Calculated properties

Within ωB97M-V/SMD//B3LYP-D4, the third transition state in the aqueous cleavage of the Si-Si bond of SiF3-SiF3 (a cluster model of silicon) by HF2⁻ (3 further explicit waters, etchant at 1 mol/L, associative path; at this point: Si-Si breaks) is found to have a Si-Si Wiberg bond order (bond to the leaving group) of 0.07, a q$_{IAO}$(central Si) of 2.07 e and a charge of the departing Si atom in the intrinsic atomic orbital basis of 0.99 e.

Within ωB97M-V/SMD//B3LYP-D4, the second transition state in the aqueous oxidation of the Si-Si bond of Si(OH)3-Si(OH)3 (a cluster model of silicon) by peracetic acid (3 further explicit waters, etchant at 1 mol/L, multistep oxidation; at this point: Si-O forms, Si-Si breaks, O-O breaks and H transfer) is found to have a Si-Si Wiberg bond order (bond to the leaving group) of 0.66, a q$_{IAO}$(central Si) of 1.49 e and a charge of the departing Si atom in the intrinsic atomic orbital basis of 1.46 e.

the third transition state in the aqueous oxidation of the Si-Si bond of SiF3-SiH2PH2 (a cluster model of phosphorus-doped silicon) by H2O2 (3 further explicit waters, etchant at 1 mol/L, multistep oxidation; at this point: Si-O forms, Si-Si breaks, O-O breaks and H transfer) was studied in ωB97M-V/SMD//B3LYP-D4, where its Si-Si Wiberg bond order (bond to the leaving group) equals 0.64, its q$_{IAO}$(central Si) equals 1.77 e and its charge of the departing Si atom in the intrinsic atomic orbital basis equals 0.29 e.

Within ωB97M-V/SMD//B3LYP-D4, the first intermediate in the aqueous cleavage of the Si-Si bond of SiH(OH)-SiH2 in the ring SiH(OH)(SiH2)5 (a cluster model of amorphous silicon) by HF2⁻ (3 further explicit waters, etchant at 1 mol/L, associative path; at this point: adduct) is found to have a Si-Si Wiberg bond order (bond to the leaving group) of 0.95, a q$_{IAO}$(central Si) of 0.75 e, a charge of the departing Si atom in the intrinsic atomic orbital basis of 0.16 e and a Wiberg bond index of the newly formed Si–F bond of 0.31.

Within ωB97M-V/SMD//B3LYP-D4, the first transition state in the aqueous cleavage of the Si-Si bond of Si(OH)3-SiH2CH3 (a cluster model of carbon-doped silicon) by HF (3 further explicit waters, etchant at 1 mol/L, associative path; at this point: Si-F forms) is found to have a Si-Si Wiberg bond order (bond to the leaving group) of 0.89, a q$_{IAO}$(central Si) of 1.52 e, a charge of the departing Si atom in the intrinsic atomic orbital basis of 0.55 e and a WBI(Si–F, forming) of 0.24.

Within ωB97M-V/SMD//B3LYP-D4, the second intermediate in the aqueous cleavage of the Si-Si bond of SiF3-SiH2SiH3 (a cluster model of silicon) by F⁻ (3 further explicit waters, etchant at 1 mol/L, associative path; at this point: adduct) is found to have a Si-Si Wiberg bond order (bond to the leaving group) of 0.81, a q$_{IAO}$(central Si) of 1.70 e, a charge of the departing Si atom in the intrinsic atomic orbital basis of 0.04 e and a Wiberg bond index of the newly formed Si–O bond of 0.34.

Within ωB97M-V/SMD//B3LYP-D4, the second transition state in the aqueous cleavage of the Si-Si bond of SiF$_3$-Si(OH)$_3$ (a cluster model of silicon) by OH⁻ (3 further explicit waters, etchant at 1 mol/L, associative path; at this point: Si-Si breaks and H transfer) is found to have a Si-Si Wiberg bond order (bond to the leaving group) of 0.18, a q$_{IAO}$(central Si) of 2.04 e and a charge of the departing Si atom in the intrinsic atomic orbital basis of 0.94 e.

the first intermediate in the aqueous cleavage of the Si-Si bond of Si(OH)-Si at a corner of a ten-atom cage cut from silicon and capped with H, as on a (111) face (a cluster model of silicon) by HF2⁻ with NH4⁺ (3 further explicit waters, etchant at 1 mol/L, its parts already together, associative path; at this point: adduct) was studied in ωB97M-V/SMD//B3LYP-D4, where its Si-Si Wiberg bond order (bond to the leaving group) equals 0.77, its q$_{IAO}$(central Si) equals 0.80 e, its charge of the departing Si atom in the intrinsic atomic orbital basis equals 0.04 e and its Wiberg bond index of the newly formed Si–F bond equals 0.34.

Within ωB97M-V/SMD//B3LYP-D4, the intermediate in the aqueous oxidation of the Si-Si bond of Si(SiH3)2F-SiH3 (a cluster model of silicon) by peracetic acid with HF (3 further explicit waters, etchant at 1 mol/L, its parts already together, multistep oxidation; at this point: adduct) is found to have a Si-Si Wiberg bond order (bond to the leaving group) of 0.94, a q$_{IAO}$(central Si) of 0.57 e, a charge of the departing Si atom in the intrinsic atomic orbital basis of 0.36 e and a Wiberg bond index of the newly formed Si–O bond of 0.34.